Calculated properties

Crystal; Space group; System; Functional; Remark; Result
bare Ru(0001) surface; -; "reaction Hf(NEtMe)4 → C12H31HfN4* + H* (by C-H scission; Hf(NEtMe)4 = tetrakis(ethylmethylamido)hafnium) at a full inhibitor layer of aniline (bound by aniline → C6H6N* + ½ H2; 1.9 per nm²), in-plane cell area 1.57 nm²"; rev-vdW-DF2//r2SCAN+rVV10; not checked against measurements; "ΔE‡ relative to the separated reactants -0.09 eV; ETS − EIS, with the adsorbed state as initial state (IS) 0.92 eV; ΔETS = ETS(with inhibitor) − ETS(without inhibitor), best site on each surface 2.62 eV; reaction energy before product desorption, relative to the separated reactants -0.67 eV"
gas-phase dissociation ZnMe(OH) → Zn(OH) + CH3; -; -; r2SCAN-D4//ωB97X-D3(BJ); not checked against measurements; BDE at 0 K 3.03 eV
InGaZnO4 in a low-density amorphous state at 5.53 g/cm³; -; O atom (bonded to 3 Ga at 1.85 to 1.92 Å), sample 8, generated by quenching, no defect introduced; LAK on r2SCAN geometries; "such values missed their lab check; a learned potential made the glass"; electric quadrupole coupling constant C_Q of the O-17 nucleus 4.94 MHz
one In atom on suspended single-layer 1T-PtSe2 with a closest-spaced pair of V_Se, one per face; -; -; RPBE on r2SCAN+rVV10 geometries; "not checked against measurements; may not be converged; a trap on the path costs more to leave; leaving the opening costs more"; barrier to cross the sheet from its landing position 1.12 eV
free-standing brookite TiO2 nanosheet with (100) faces and 3 cation layers; -; Miller indices referred to a 9.2 × 5.4 × 5.1 Å cell, clean surface; r2SCAN+rVV10; not checked against measurements; "surface energy (mean of both faces) 1.35 J/m2; magnitude of the vacuum-level step across the film 0.18 eV"
a-Si3N4 with 4.3 NH2/nm² and 4.3 NH/nm²; -; "WCl5 adsorbed on a full inhibitor layer of acetic acid (bound by AcOH + NH2* → C2H3O2* + NH3; 4.3 per nm²), in-plane cell area 1.16 nm²"; r2SCAN+rVV10; "one patch of a glass that a learned potential made; the slab has a lower form"; "smallest separation between an W atom of the molecule and an O atom of an inhibitor 2.14 angstrom; W height of the precursor above the pristine layer's top heavy atom 2.3 angstrom; Bader net charge of the adsorbate -0.08 e"
H adatom on a bare Pd(111) slab; -; adsorbate loading of 0.95 per nm²; RPA@PBEsol//r2SCAN+rVV10; -; adsorption energy (negative if bound) -2.85 eV
free-electron attachment to gas-phase Ga(NH2) producing the atomic gallium anion and neutral NH2; -; -; ωB97M-V//ωB97X-D3(BJ); "not checked against measurements; an atom's spin-orbit lowering may be too small"; thermochemical threshold Eth(0 K) 3.49 eV
zinc-blende InAs; F-43m; Ca on In's site, charge -1, no free-carrier scattering, 1e20 defects/cm³; PBEsol (partly with r2SCAN force constants) + T-matrix and Boltzmann transport; "the same calculation in r2SCAN missed its lab check on dopants that give free carriers; the defect's scattering is probably a little low; the host's gap nearly or wholly closes in this functional"; "mean phonon-defect scattering rate τ⁻¹ at a frequency of 0.5 THz 0.74 ns⁻¹; mean phonon-defect scattering rate τ⁻¹ at a frequency of 1 THz 80 ns⁻¹; mean phonon-defect scattering rate τ⁻¹ at a frequency of 1.5 THz 53 ns⁻¹; mean phonon-defect scattering rate τ⁻¹ at a frequency of 2 THz 38 ns⁻¹"
elemental silicon-I; -; Os interstitial (Os_i), global-minimum configuration found for each charge state; DD-r2SCAN; -; "trace of the relaxation volume tensor for q = -1, EF at the VBM -1.5 Å^3; ΔV_rel (q = -1, EF = EC) 1.2 Å^3; minimum dE_f/dε over defect orientations for biaxial tensile strain in the (001) plane, q = -1, EF at the VBM 12 meV/%; biaxial strain coefficient of the defect formation energy ((001) plane, tensile positive), highest value over all orientations, charge state -1, Fermi energy at the valence-band edge 12 meV/%; strain derivative of the defect formation energy for uniaxial stress along [110] (tensile strain positive), charge state -1, EF at the VBM, minimum over defect orientations 6 meV/%; max ∂E_form/∂ε for [110] uniaxial stress, tension positive, maximum taken over orientations, charge state q = -1, εF = VBM 6 meV/%"
single C adatom on 1L-MoS2; -; -; r2SCAN+rVV10; "this method missed its lab check on barriers; the adatom is metastable, as it's lower once it enters or rearranges the surface; it may sink or react before it hops; a lower route may have been missed; assumes that the spin changes freely along the path"; lowest hopping diffusion barrier 0.927 eV
As-doped Si3Ge (P-4m2, 2.08% of Ge sites substituted, 2.5×10²⁰ cm⁻³); -; ordered alloy phase, periodic dopants in the neutral charge state, undoped r2SCAN lattice vectors, spin-orbit effects omitted; r2SCAN; not checked against measurements; no. of mobile electrons per dopant atom 1
amorphous Si42C10O64 cell representing H-free SiOC with 9 at.% C; -; reaction Si-O + HF → Si-F + H-O of one molecule with one Si-O bond, precursor state, intact molecule beside a representative 1.63 Å bond in a 134° Si–O–Si bridge, target Si bound to 4 O, departing O to 2 Si; r2SCAN+rVV10; the glass is a bond-switching model; "net atomic charge on the attacked Si (Bader) 3.26 e; net atomic charge of the leaving O from Bader analysis -1.63 e; QTAIM charge of the molecule's F atom -0.79 e; Bader effective charge of the H atom that undergoes transfer 0.75 e"
isolated Na atom on a suspended pristine 1T-HfSe2 monolayer; -; -; RPBE on r2SCAN+rVV10 geometries; the same calculation in r2SCAN+rVV10 missed its lab check; binding strength at the deepest site, measured from the isolated atom (positive if bound) 1.88 eV
electron ionization of gaseous CdS with loss of a neutral sulfur atom to leave Cd⁺ + 2e⁻; -; -; ωB97M-V//ωB97X-D3(BJ); not checked against measurements; thermochemical threshold Eth(0 K) 9.85 eV
the reaction AlF2* → AlF* + F* on Al/Rh-terminated RhAl(110); -; -; harmonic transition-state theory on optB88-vdW//rev-vdW-DF2; the same calculation in rev-vdW-DF2 missed its lab check on barriers; "base-10 logarithm of the forward reaction rate constant in s⁻¹ at 200 °C 4.5; base-10 logarithm of the forward reaction rate constant in s⁻¹ at 300 °C 6.0; base-10 logarithm of the forward reaction rate constant in s⁻¹ at 400 °C 7.1; log10 of the reverse rate constant in s⁻¹ at 300 °C, per site at unit coverages 10.9"
Pt_Si in PtSi(011) (Si termination, depth 3.1 Å); -; crystal axes b, a, c in order of increasing length; BEEF-vdW on rescaled rev-vdW-DF2 geometries; the same calculation in rev-vdW-DF2 missed its lab check on pure metals; "substitution energy E_sub (Pt on the Si site, elemental solid reference states) 1.01 eV; segregation energy relative to the equivalent site 5.1 Å below the surface (negative if this site is favored) 0.00 eV"
Si0.5Ge0.5(100), with OH on each dimer's Si and H on its Ge, on alternate sides of the row; -; "reaction BuSH → SBu* + H* (by S-H scission, opening one of the surface's Si-Ge bonds; BuSH = butanethiol), in-plane cell area 1.22 nm²"; rev-vdW-DF2//r2SCAN+rVV10; "r2SCAN+rVV10 missed its lab check on barriers; one random arrangement of the alloy"; "ETS − EIS, with the adsorbed state as initial state (IS) 1.14 eV; ΔE‡ relative to the separated reactants 0.50 eV"
wurtzite indium mononitride; #186; Mo interstitial (Mo_i), Mo chemical potential of -1.07 eV relative to its elemental reference; r2SCAN with HSE06 band edges; "an unsure finite-size correction; a lower state may be missing; the guest may have taken a host atom's site; not checked against measurements"; charge-state +6 formation energy (EF at the VB maximum) 0.38 eV
gas-phase dissociation iPr-fmd → (CH3)2CHNCHN + iPr; -; parent molecule: the neutral radical of the N,N'-diisopropylformamidinato ligand; ωB97M-V//ωB97X-D3(BJ); not checked against measurements; BDE at 0 K 3.24 eV
one Sb atom on a free-standing 1H-MoS2 monolayer with an S tetravacancy, two adjacent sites vacant in both the top and bottom faces; -; adatom at its adsorption site, supercell with 77 sheet atoms; r2SCAN+rVV10; -; "HOMO level, with the atom-side vacuum level as zero -5.89 eV; lowest unoccupied eigenvalue aligned to the electrostatic vacuum potential on the atom's side -5.53 eV"
monoclinic gallium sesquioxide; -; Cr-on-Ga substitution (Cr_Ga), Ga_oct site, q = 0, total spin moment 3 μB per defect; PBEsol; -; "minimum principal value of the onsite force-constant tensor Φii of the chromium atom 19.6 eV/Å²; Cr self-force constant in the principal direction of intermediate stiffness 24.3 eV/Å²; on-site force constant of Cr along the stiffest direction 25.0 eV/Å²"
pair of neutral Sr and Bi atoms in vacuum; -; for the lowest-energy unrestricted determinant found; scalar-relativistic r2SCAN; -; "⟨S²⟩ value at R = 1.4 Å 0.75; ⟨S²⟩ value at R = 1.5 Å 0.75; ⟨S²⟩ value at R = 1.6 Å 0.75; ⟨S²⟩ value at R = 1.8 Å 0.75; ⟨S²⟩ value at R = 2 Å 0.76; ⟨S²⟩ value at R = 2.2 Å 0.76"
reaction H2* → 2 H* on Si-terminated NiSi2(111); -; -; RPBE//rev-vdW-DF2; -; "energy barrier for the surface reaction from the adsorbed initial state 0.91 eV; apparent activation energy relative to the gas-phase reactant 0.92 eV"
bare TiN(100); -; "reaction Zr(NMe2)4 → C8H23N4Zr* + H* (by C-H scission, on the surface's metal atoms; Zr(NMe2)4 = tetrakis(dimethylamido)zirconium), 1.16 nm² cell, gas at 10 Pa"; transition-state theory on rev-vdW-DF2//r2SCAN+rVV10; "this method missed its lab check on sticking probabilities; crowded by its periodic images"; "Arrhenius activation energy referenced to the adsorbed state at 250 °C 0.80 eV; log10 of the rate constant from the adsorbed state in s⁻¹ at 250 °C 4.7; log10 of the back-reaction rate constant in s⁻¹ at 250 °C 6.5; log10 of the reactive sticking coefficient at 250 °C 0.0"
amorphous HfO2 with 6.7 OH per nm²; -; "reaction C4H10O3P* + H2O → BuPO3H2 + OH* at a full inhibitor layer of butylphosphonic acid (bound by BuPO3H2 + OH* → PC4H10O3* + H2O; 3.3 per nm²), 1.19 nm² cell, gas at 10 Pa"; transition-state theory on HSE06-D3(BJ)//r2SCAN+rVV10; "r2SCAN+rVV10 missed its lab check on layers' densities and losses; includes a rearrangement of the surface; one patch of a glass that a learned potential made; the saddle may be that of another motion"; "Arrhenius activation energy referenced to the adsorbed state at 250 °C 0.97 eV; log10 of the rate constant from the adsorbed state in s⁻¹ at 250 °C 4.7"
coherently strained Al on Pd(100); -; -; r2SCAN+rVV10; "this method missed its lab check on wetting; the slab's magnetism may be an artefact"; "differential formation energy per atom of monolayer 1, unstrained bulk metal reference (wetting if negative) -1.26 eV; per-atom energy of added monolayer 2 with the unstrained bulk metal as zero -0.24 eV; per-atom energy of added monolayer 3 with the unstrained bulk metal as zero 0.00 eV; Δγ for the first monolayer, bulk-metal reference -2.66 J/m2; mean adatom binding energy in the first ML, gas-phase atom reference (positive = bound) 5.00 eV; energy per atom to bury the first monolayer beneath the top substrate layer -1.20 eV"
bare W(110) surface; -; "trichloro(cyclopentadienyl)hafnium adsorbed on a full inhibitor layer of butanethiol (bound by BuSH → C4H9* + S* + ½ H2; 2.7 per nm²), less one molecule per cell,, A = 1.48 nm², P = 10 Pa"; transition-state theory on rev-vdW-DF2//r2SCAN+rVV10; "not checked against measurements; with estimated vibrations"; log10(equilibrium coverage) of the molecularly adsorbed species at 250 °C, as a fraction of sites and with reactions neglected -0.2
interstitial O2 molecule in amorphous In-Ga-Zn oxide (In:Ga:Zn = 5:1:6); -; at a site beside a void where it rests at charge 0 as a triplet O2 molecule, with O bonded to Zn at 2.33 Å, and O bonded to In at 2.56 Å; HSE06; "a learned potential made the glass; not checked against measurements, and a related check on crystals missed; one site in one model; includes a lasting rearrangement of the glass"; correlation energy U 0.45 eV
substitutional K on the Li site at the 180° (11-20) domain wall of LiNbO3 (R3c); -; Y-wall, charge state 0, defect site (0.25, 0.25, 0.25) in rhombohedral coordinates of the non-polar reference structure, 82 Å² wall area per defect; PBEsol on r2SCAN+rVV10 geometries; not checked against measurements; "activation energy for the domain wall to step through the defect (easier direction) 0.063 eV; ΔE‡ of the domain-wall step through the defect, harder direction 0.138 eV; largest overall uphill energy for the domain wall to get past the defect, easier of the two directions 0.279 eV; overall energy barrier for the domain wall to pass the defect, harder direction 0.280 eV; energy barrier for moving the defect-free domain wall over the same wall area 0.172 eV"
metal-to-metal interface of bcc Mo(110) with an interfacial F dose of 12.5 × 10¹⁴ at/cm²; -; bottom layer named first, in-plane close-packed directions parallel; PBEsol + Landauer transport; "the same calculation in r2SCAN missed its lab check on sharp joins of pure metals; an idealized interface; a lower structure may exist"; "areal resistance 1.28 fΩ m²; mean electron reflectance 60.4 %; Landauer conductance per unit area 0.4724 ×10¹⁵ S/m²"
Al(N(CH3)2)2Cl adsorbed on Al/Co-terminated CoAl(110); -; -; rev-vdW-DF2; this method missed its lab check; "adsorption energy E_ads (negative = bound) -2.62 eV; reaction energy of formation from solid aluminum and the gases CH4, NH3, HCl and H2 -0.43 eV"